Bi4Sb4Se5STe6 (Pm)
functional: PET-OMAD-S+D3(BJ) (machine-learned potential)
mean atomic volume: 28 Å³ per atom

α-quartz beryllium fluoride (P3121), S_F center, 1 out of 18
functional: DFT (r2SCAN)
remark: doubtful
length of lattice vector c: 5.280 Å
ΔV/V (per-atom volumes): 8.595 %

B2 TiRu (Pm-3m), (110) surface, 6.5 Å film
functional: DFT-PBEsol
work function Φ: 4.7 eV

Ge5Si (Imm2), (010) surface, 12.1 Å film, hydrogen-capped
functional: MACE-MPA-0 (machine-learned potential)
E_surf with the bulk solid and H2 molecules as reference states: 0.309 J/m²

SnSi (Pmma)
functional: DFT-PBE
cell length a: 4.218 Å
lattice parameter b: 4.297 Å
length of lattice vector c: 6.113 Å

Cd2ZnTe3 (P3m1)
functional: DFT-PBE
heat of formation: -0.4 eV per atom

PtCoOSe (R3m)
functional: DFT-PBEsol
cell length a: 3.067 Å
length of lattice vector c: 19.84 Å
crystal density: 10.76 g/cc
average nearest-neighbor distance ⟨d_NN⟩: 2.047 Å
smallest interatomic separation: 1.977 Å

HfS2 (hafnium disulfide), nanosheet
functional: hybrid DFT (HSE06)
calculated maximum gap around the Fermi energy: 1.998 eV
calculated HOMO-LUMO gap: 1.998 eV

In3AlO6 (R3), Sn substituting for In (site 1 of 3), 1 in 12
functional: DFT (LDA)
cell length a: 5.309 Å
length of lattice vector c: 13.92 Å
average bond length at the dopant site (6 nearest neighbors): 2.104 Å
ΔV/V (per-atom volumes): 0.515 %

karrooite (MgTi2O5) (Cmcm), (001) surface, 5.0 Å film
functional: DFT-PBE
ionization potential (IP): 6.0 eV

Ti4CdAlC2 (P-6m2), V_Al⁰ center, pure-element reservoirs, 32-atom supercell
functional: DFT-PBE
remark: doubtful: it includes the strain energy of another functional's geometry
formation energy E_f: 2.9 eV

ordered Ge0.875Si0.125 (Amm2)
functional: mBJ
calculated maximum gap around the Fermi energy: 0.840 eV
calculated HOMO-LUMO gap: 0.840 eV